| formula | symmetry | system | method | net magnetic moment μ [Bohr magnetons per atom] |
|---|---|---|---|---|
| Pt2 Se6 V1 | P-3m1, No. 164 | - | TM | 0.1 |
| Fe5 Ta3 | R32, No. 155 | - | LAK | 1.1 |
| Cr1 Cs1 O6 S1 | P312, No. 149 | uud spin arrangement | HSE | 0.0 |
| Mg2 Sb3 V1 | Cmc2<sub>1</sub>, No. 36 | lattice fixed to that of Mg<sub>2</sub>PSb<sub>3</sub> | SCAN | 0.4 |